DFT results

1. Ge3Si3N8 (space group R-3m): PET-OMAD-S+D3(BJ) (machine-learned potential) volume 8.9 Å³/atom